Relaxed structures from a DFT study of Sn on Ga's site at the As core of the 30° Shockley partial in GaAs (F-43m)

They can include metastable forms and reference structures, such as a clean host or a free molecule. Learned potentials proposed many of the starting structures, and made any amorphous part.

The defect in the dipole's cell (As288Ga287Sn, charge +1), relaxed in r2SCAN:
576
Lattice="21.4436 -19.6645 0.9696 20.3312 19.6645 -0.8532 0 0 16.0337" pbc="T T T"
As 12.495 9.415 -0.361
Ga 28.722 10.215 -0.287
As 17.2 6.137 -0.184
As 24.153 6.12 -0.152
Ga 19.524 6.944 -0.152
Ga 26.46 6.932 -0.206
As 19.491 9.396 -0.164
As 26.426 9.384 -0.21
Ga 14.833 10.22 -0.234
Ga 21.808 10.207 -0.158
As 14.857 12.679 -0.206
Ga 24.114 13.474 -0.151
As 21.917 2.851 -0.072
Ga 17.276 3.689 -0.12
Ga 24.223 3.669 -0.098
As 21.805 12.661 -0.123
Ga 17.189 13.489 -0.132
As 24.133 15.931 -0.076
Ga 15.263 0.43 0.045
Ga 22.034 0.4 0.045
As 17.251 15.944 -0.046
Ga 19.581 16.778 -0.02
Ga 26.863 -2.857 0.236
Ga 12.994 -2.978 0.282
As 31.644 -3.585 0.394
Ga 10.728 -6.325 0.467
Ga 31.623 -6.065 0.494
As 10.751 -3.909 0.466
As 8.389 -7.013 0.595
Ga 6.094 -2.905 0.719
Ga 34 -2.807 0.861
As 6.125 -0.424 0.851
Ga 3.884 0.447 0.963
As 41.222 -0.424 1.099
Ga 38.932 0.411 1.16
As 4.211 2.888 1.203
As 34.162 -0.366 1.279
Ga 6.565 3.703 1.261
As 6.628 6.155 1.366
Ga 34.489 3.744 1.505
As 34.526 6.186 1.536
Ga 8.97 6.943 1.555
Ga 11.328 10.26 1.617
As 9.476 -0.67 1.731
As 11.421 2.959 1.666
As 32.19 2.993 1.674
As 13.699 6.157 1.722
Ga 29.91 6.99 1.671
As 29.891 9.431 1.694
Ga 13.797 3.713 1.8
Ga 27.682 3.675 1.849
As 27.623 6.132 1.79
Ga 16.033 6.961 1.806
As 16.006 9.412 1.785
As 22.962 9.387 1.842
Ga 18.333 10.218 1.838
Ga 25.271 10.196 1.803
As 25.259 12.648 1.835
As 18.439 2.859 1.91
As 25.384 2.854 1.91
Ga 20.755 3.673 1.92
As 20.683 6.124 1.862
Ga 22.997 6.935 1.853
As 18.342 12.672 1.875
Ga 20.661 13.488 1.893
As 23.223 -0.42 2.048
As 30.043 -0.409 1.954
Ga 25.524 0.402 2.009
As 20.709 15.944 1.977
Ga 23.022 16.775 1.958
As 16.29 -0.42 2.112
Sn 11.79 0.408 2.101
Ga 18.592 0.412 2.068
As 18.728 -16.79 2.209
Ga 21.038 -15.956 2.175
As 21.046 -3.686 2.191
Ga 16.423 -2.876 2.218
Ga 23.36 -2.87 2.192
As 21.104 -13.502 2.251
Ga 16.497 -12.673 2.312
Ga 23.421 -12.681 2.26
As 16.503 -10.223 2.336
As 23.447 -10.226 2.289
Ga 18.811 -9.408 2.291
Ga 25.771 -9.41 2.331
As 18.791 -6.955 2.274
As 25.767 -6.955 2.305
Ga 21.103 -6.139 2.257
As 14.128 -3.715 2.31
As 28.053 -3.678 2.284
Ga 30.374 -2.821 2.32
Ga 14.159 -6.176 2.353
Ga 28.092 -6.132 2.377
Ga 9.552 -3.064 2.411
Ga 32.17 0.653 2.377
As 30.447 -10.25 2.483
Ga 11.876 -9.45 2.466
As 11.862 -7.004 2.495
As 32.794 -6.931 2.535
Ga 7.229 -6.215 2.615
As 7.24 -3.767 2.671
Ga 35.136 -6.148 2.757
As 35.191 -3.692 2.843
Ga 7.424 0.442 2.762
Ga 37.546 -2.89 2.937
As 2.829 -0.424 2.977
Ga 0.543 0.422 3.036
As 37.79 -0.437 3.146
Ga 35.507 0.365 3.243
As 7.782 2.843 3.257
As 35.616 2.854 3.46
Ga 10.141 3.618 3.64
As 10.157 6.094 3.598
Ga 33.379 6.984 3.56
Ga 31.085 3.844 3.689
As 31.05 6.259 3.679
Ga 12.495 6.942 3.705
As 12.495 9.412 3.65
Ga 28.737 10.216 3.719
As 28.842 2.859 3.841
As 17.196 6.131 3.828
Ga 26.467 6.944 3.8
As 19.493 9.396 3.844
As 26.432 9.396 3.797
Ga 14.829 10.225 3.778
As 14.847 12.685 3.806
As 14.938 2.862 3.854
As 21.921 2.854 3.934
Ga 17.272 3.68 3.897
Ga 24.225 3.67 3.908
As 24.161 6.124 3.854
Ga 19.52 6.942 3.859
Ga 21.811 10.21 3.851
As 21.817 12.666 3.885
Ga 17.18 13.49 3.882
Ga 24.129 13.484 3.858
As 24.177 15.944 3.93
Ga 22.069 0.404 4.042
Ga 28.915 0.379 3.979
As 17.234 15.944 3.974
Ga 19.56 16.775 3.995
As 19.773 -0.418 4.065
As 26.629 -0.422 4.057
Ga 15.128 0.426 4.104
As 22.18 -16.782 4.173
Ga 17.576 -15.966 4.231
Ga 24.505 -15.947 4.185
As 17.584 -3.693 4.22
As 24.532 -3.691 4.22
Ga 19.887 -2.87 4.186
As 17.638 -13.507 4.299
As 24.579 -13.494 4.268
Ga 19.947 -12.684 4.264
Ga 26.908 -12.677 4.332
As 19.964 -10.227 4.292
As 26.947 -10.218 4.35
Ga 22.28 -9.41 4.289
As 15.331 -6.97 4.344
As 22.266 -6.956 4.271
Ga 17.634 -6.148 4.281
Ga 24.586 -6.144 4.294
Ga 12.952 -2.947 4.317
Ga 26.85 -2.866 4.253
As 12.818 -0.478 4.342
As 13.05 -10.244 4.438
Ga 15.35 -9.42 4.352
As 29.298 -6.929 4.408
As 31.66 -3.583 4.399
Ga 29.281 -9.4 4.459
Ga 10.67 -6.159 4.49
Ga 31.629 -6.064 4.5
As 10.637 -3.67 4.508
As 8.382 -6.998 4.605
Ga 6.162 -2.908 4.726
As 6.402 -0.442 4.832
Ga 34.041 -2.845 4.854
Ga 4.075 0.42 4.943
Ga 32.257 0.648 4.859
As 41.151 -0.425 5.129
Ga 38.862 0.414 5.202
As 4.241 2.876 5.202
As 34.38 -0.433 5.274
Ga 6.582 3.689 5.266
As 6.641 6.147 5.364
Ga 34.51 3.749 5.484
As 34.535 6.19 5.544
As 32.228 2.973 5.638
Ga 8.977 6.946 5.564
Ga 11.327 10.263 5.626
As 11.386 2.792 5.716
As 13.679 6.119 5.736
Ga 29.904 7 5.71
As 29.889 9.438 5.715
Ga 13.729 3.66 5.823
Ga 27.673 3.68 5.828
As 27.618 6.136 5.798
Ga 16.015 6.941 5.816
As 15.999 9.397 5.791
Ga 18.328 10.209 5.846
Ga 25.271 10.194 5.814
As 25.257 12.645 5.85
As 30.245 -0.352 5.948
As 18.446 2.859 5.919
As 25.377 2.854 5.919
Ga 20.759 3.674 5.928
As 20.686 6.125 5.869
Ga 22.999 6.935 5.858
As 22.962 9.386 5.85
As 18.343 12.664 5.879
Ga 20.663 13.486 5.897
Ga 18.618 0.412 6.049
Ga 25.487 0.401 6.047
As 20.715 15.942 5.974
Ga 23.029 16.78 5.953
As 16.328 -0.424 6.081
As 23.196 -0.423 6.075
As 18.714 -16.788 6.221
Ga 21.027 -15.954 6.187
As 21.043 -3.687 6.206
Ga 16.423 -2.88 6.214
Ga 23.355 -2.872 6.204
As 21.099 -13.499 6.261
Ga 16.503 -12.671 6.318
Ga 23.416 -12.673 6.271
As 16.504 -10.221 6.349
As 23.448 -10.219 6.297
Ga 18.811 -9.407 6.302
Ga 25.773 -9.402 6.342
As 18.789 -6.954 6.289
As 25.775 -6.945 6.314
Ga 21.101 -6.14 6.27
As 14.133 -3.727 6.306
As 28.076 -3.658 6.288
Ga 30.403 -2.784 6.318
Ga 11.596 0.407 6.34
Ga 11.876 -9.453 6.442
As 11.866 -7.009 6.44
Ga 14.166 -6.181 6.354
Ga 28.103 -6.118 6.384
As 30.448 -10.248 6.49
As 32.79 -6.929 6.546
Ga 7.226 -6.219 6.635
Ga 9.519 -3.013 6.634
As 7.222 -3.776 6.717
Ga 35.131 -6.145 6.777
As 35.175 -3.688 6.879
As 2.864 -0.417 6.918
Ga 37.526 -2.878 6.958
Ga 0.574 0.422 6.993
Ga 7.339 0.446 6.955
As 37.705 -0.419 7.202
As 9.499 -0.619 7.272
Ga 35.41 0.442 7.334
As 7.752 2.862 7.287
As 35.599 2.9 7.48
Ga 10.138 3.617 7.632
As 10.152 6.092 7.604
Ga 33.372 6.988 7.567
Ga 31.087 3.724 7.675
As 31.07 6.177 7.677
Ga 12.488 6.942 7.71
As 12.494 9.412 7.656
Ga 28.723 10.219 7.73
As 28.815 2.883 7.839
As 17.199 6.136 7.834
Ga 26.46 6.933 7.811
As 26.427 9.385 7.807
Ga 14.831 10.219 7.784
As 14.856 12.677 7.811
Ga 29.003 0.439 7.912
As 14.952 2.856 7.855
As 21.918 2.851 7.946
Ga 17.268 3.687 7.9
Ga 24.223 3.67 7.919
As 24.154 6.121 7.865
Ga 19.521 6.944 7.866
As 19.491 9.395 7.853
Ga 21.808 10.207 7.859
As 21.805 12.661 7.894
Ga 17.188 13.488 7.885
Ga 24.114 13.476 7.867
As 24.135 15.931 7.942
As 26.702 -0.41 8.033
As 17.251 15.943 7.97
Ga 19.58 16.777 7.998
As 19.735 -0.417 8.088
Ga 15.221 0.421 8.077
Ga 22.037 0.4 8.065
As 22.188 -16.783 8.172
Ga 17.577 -15.961 8.247
Ga 24.513 -15.95 8.183
As 17.568 -3.689 8.233
As 24.543 -3.684 8.226
Ga 19.873 -2.868 8.197
As 12.977 -0.46 8.178
As 17.638 -13.504 8.31
As 24.583 -13.497 8.267
Ga 19.946 -12.682 8.275
Ga 26.914 -12.687 8.333
As 19.968 -10.226 8.301
Ga 22.283 -9.408 8.299
As 22.272 -6.953 8.279
Ga 17.623 -6.144 8.292
Ga 24.592 -6.137 8.301
Ga 12.985 -2.925 8.313
Ga 26.863 -2.857 8.253
As 13.029 -10.226 8.447
As 26.948 -10.225 8.356
Ga 15.339 -9.421 8.363
As 15.318 -6.969 8.358
As 29.293 -6.931 8.418
As 31.644 -3.584 8.411
Ga 29.279 -9.402 8.467
Ga 10.728 -6.313 8.488
Ga 31.623 -6.064 8.511
As 10.757 -3.901 8.497
As 8.391 -7.011 8.613
Ga 6.095 -2.901 8.739
Ga 34 -2.807 8.877
As 6.133 -0.425 8.879
Ga 3.894 0.447 8.985
As 41.221 -0.424 9.116
Ga 38.931 0.411 9.177
As 4.214 2.888 9.22
As 34.162 -0.366 9.295
Ga 6.57 3.695 9.282
As 6.632 6.151 9.383
Ga 34.489 3.743 9.522
As 34.526 6.185 9.552
Ga 8.975 6.94 9.571
Ga 11.327 10.259 9.633
As 11.426 2.814 9.693
As 32.19 2.992 9.691
As 13.69 6.135 9.738
Ga 29.91 6.991 9.688
As 29.892 9.431 9.711
As 9.577 -0.623 9.793
Ga 13.742 3.682 9.814
As 27.623 6.132 9.807
Ga 16.021 6.95 9.822
As 16.002 9.404 9.802
Ga 25.272 10.199 9.82
As 18.437 2.858 9.928
As 25.385 2.855 9.927
Ga 20.752 3.673 9.937
Ga 27.683 3.676 9.866
As 20.683 6.124 9.879
Ga 22.996 6.936 9.869
As 22.962 9.388 9.859
Ga 18.329 10.215 9.855
As 18.34 12.669 9.891
As 25.262 12.651 9.852
Ga 20.66 13.487 9.91
As 30.043 -0.409 9.971
Ga 25.527 0.402 10.026
As 20.708 15.942 9.994
Ga 23.021 16.774 9.974
As 16.284 -0.416 10.132
As 23.226 -0.42 10.066
Ga 11.758 0.401 10.095
Ga 18.584 0.411 10.088
As 18.728 -16.79 10.225
Ga 21.036 -15.956 10.192
As 21.048 -3.687 10.208
Ga 16.414 -2.87 10.235
Ga 23.36 -2.871 10.209
As 21.103 -13.502 10.268
Ga 16.498 -12.675 10.329
Ga 23.42 -12.681 10.277
As 23.447 -10.226 10.305
Ga 18.811 -9.409 10.308
Ga 25.77 -9.41 10.348
As 18.792 -6.955 10.292
As 25.766 -6.954 10.322
Ga 21.103 -6.139 10.274
As 14.121 -3.71 10.326
As 28.052 -3.677 10.301
Ga 30.374 -2.821 10.337
As 16.504 -10.226 10.353
Ga 14.157 -6.167 10.371
Ga 28.091 -6.131 10.394
Ga 9.551 -3.015 10.426
Ga 32.171 0.652 10.394
As 30.447 -10.251 10.499
Ga 11.876 -9.449 10.483
As 11.863 -7.005 10.512
As 32.793 -6.931 10.551
Ga 7.232 -6.205 10.632
As 7.248 -3.759 10.687
Ga 35.136 -6.148 10.774
Ga 7.486 0.419 10.764
As 35.191 -3.692 10.859
Ga 37.546 -2.89 10.954
As 2.827 -0.425 10.992
Ga 0.542 0.422 11.053
As 37.789 -0.437 11.163
Ga 35.506 0.364 11.26
As 7.788 2.832 11.272
As 35.616 2.854 11.477
Ga 10.156 3.6 11.607
As 10.161 6.081 11.607
Ga 33.379 6.983 11.577
Ga 31.085 3.843 11.706
As 31.05 6.258 11.696
Ga 12.491 6.939 11.713
As 12.494 9.41 11.665
Ga 28.736 10.217 11.735
As 17.193 6.128 11.842
Ga 26.467 6.944 11.816
As 26.432 9.396 11.814
Ga 14.828 10.224 11.793
As 14.847 12.684 11.823
As 14.929 2.858 11.86
As 28.843 2.859 11.858
Ga 17.259 3.676 11.911
Ga 24.225 3.67 11.925
As 24.161 6.124 11.871
Ga 19.517 6.94 11.875
As 19.491 9.394 11.861
Ga 21.809 10.209 11.867
As 21.816 12.666 11.901
Ga 17.18 13.489 11.898
Ga 24.129 13.485 11.873
As 24.177 15.945 11.946
Ga 28.916 0.378 11.997
As 21.921 2.854 11.95
As 17.233 15.944 11.991
Ga 19.56 16.775 12.011
As 19.776 -0.418 12.078
As 26.63 -0.422 12.075
Ga 15.064 0.416 12.102
Ga 22.07 0.404 12.058
As 22.179 -16.782 12.189
Ga 17.576 -15.966 12.248
Ga 24.503 -15.948 12.198
As 17.582 -3.692 12.234
As 24.533 -3.691 12.237
Ga 19.885 -2.87 12.202
As 12.738 -0.441 12.204
As 17.638 -13.508 12.316
As 24.579 -13.494 12.284
Ga 19.946 -12.684 12.281
Ga 26.908 -12.677 12.344
As 19.965 -10.228 12.309
Ga 22.28 -9.41 12.306
As 22.266 -6.956 12.288
Ga 17.634 -6.146 12.297
Ga 24.586 -6.143 12.311
Ga 12.94 -2.894 12.315
Ga 26.851 -2.865 12.27
As 26.947 -10.218 12.366
Ga 15.35 -9.422 12.367
As 15.332 -6.972 12.355
As 29.297 -6.928 12.424
As 31.66 -3.582 12.416
As 13.05 -10.246 12.454
Ga 29.28 -9.399 12.473
Ga 10.67 -6.155 12.502
Ga 31.629 -6.063 12.516
As 10.639 -3.672 12.512
As 8.382 -6.997 12.62
Ga 6.162 -2.904 12.737
As 6.405 -0.438 12.83
Ga 34.041 -2.845 12.87
Ga 32.257 0.648 12.877
Ga 4.078 0.42 12.953
As 41.149 -0.425 13.145
Ga 38.861 0.414 13.219
As 4.239 2.876 13.216
As 34.38 -0.433 13.291
Ga 6.579 3.688 13.264
As 6.64 6.147 13.378
Ga 34.511 3.749 13.501
As 34.535 6.19 13.561
Ga 8.976 6.946 13.563
Ga 11.327 10.263 13.639
As 11.383 2.799 13.713
As 32.228 2.972 13.655
As 13.679 6.12 13.748
Ga 29.904 6.999 13.726
As 29.889 9.437 13.73
Ga 13.726 3.662 13.824
Ga 27.673 3.68 13.844
As 27.618 6.136 13.815
Ga 16.015 6.941 13.829
As 15.999 9.397 13.807
Ga 25.271 10.193 13.83
As 18.444 2.859 13.931
As 25.377 2.854 13.936
Ga 20.757 3.673 13.943
As 20.685 6.124 13.885
Ga 22.998 6.934 13.874
As 22.961 9.386 13.867
Ga 18.328 10.209 13.862
As 25.255 12.644 13.865
As 18.343 12.664 13.895
Ga 20.663 13.486 13.913
As 30.245 -0.352 13.965
As 20.715 15.942 13.991
Ga 23.028 16.78 13.967
As 16.319 -0.423 14.067
As 23.196 -0.423 14.092
Ga 18.612 0.411 14.054
Ga 25.487 0.401 14.064
As 18.714 -16.788 14.238
Ga 21.027 -15.954 14.204
As 21.043 -3.688 14.222
Ga 16.421 -2.877 14.227
Ga 23.355 -2.873 14.221
Ga 11.601 0.397 14.242
As 21.099 -13.499 14.278
Ga 16.503 -12.671 14.335
Ga 23.416 -12.673 14.286
As 23.448 -10.219 14.314
Ga 18.811 -9.407 14.319
As 18.789 -6.954 14.305
As 25.775 -6.945 14.33
Ga 21.101 -6.14 14.287
As 14.13 -3.725 14.291
As 28.076 -3.658 14.305
Ga 30.403 -2.784 14.336
As 16.504 -10.221 14.365
Ga 25.773 -9.402 14.358
Ga 14.165 -6.181 14.36
Ga 28.104 -6.118 14.4
As 30.448 -10.248 14.503
Ga 11.877 -9.455 14.457
As 11.866 -7.012 14.451
As 32.79 -6.929 14.562
Ga 7.225 -6.221 14.649
Ga 9.517 -3.025 14.627
As 7.219 -3.777 14.731
Ga 35.131 -6.145 14.793
As 35.175 -3.688 14.895
As 2.864 -0.417 14.928
Ga 37.526 -2.878 14.975
Ga 0.573 0.422 15.008
Ga 7.333 0.442 14.954
As 9.503 -0.621 15.242
As 37.705 -0.419 15.219
As 7.735 2.861 15.296
Ga 35.41 0.442 15.351
As 35.599 2.9 15.498
Ga 10.103 3.643 15.585
As 10.149 6.109 15.615
Ga 33.372 6.988 15.584
Ga 31.087 3.724 15.692
As 31.07 6.177 15.694
Ga 12.493 6.946 15.719
Ga 29.002 0.439 15.929
As 14.955 2.86 15.862
As 28.815 2.883 15.856
As 26.702 -0.41 16.05
As 13.026 -0.506 16.06
As 19.731 -0.417 16.097
As 22.188 -16.783 16.188
Ga 24.513 -15.95 16.196
As 17.567 -3.689 16.245
As 24.543 -3.684 16.243
Ga 19.873 -2.868 16.212
Ga 17.577 -15.96 16.264
As 17.638 -13.503 16.327
As 24.583 -13.496 16.284
Ga 19.947 -12.682 16.292
Ga 26.913 -12.686 16.345
As 19.968 -10.226 16.318
Ga 22.283 -9.408 16.316
As 22.272 -6.953 16.296
Ga 17.622 -6.145 16.307
Ga 24.592 -6.138 16.318
As 26.948 -10.225 16.372
Ga 15.338 -9.42 16.378
As 15.315 -6.966 16.369
As 29.294 -6.933 16.434
As 13.029 -10.225 16.463
Ga 29.28 -9.404 16.482
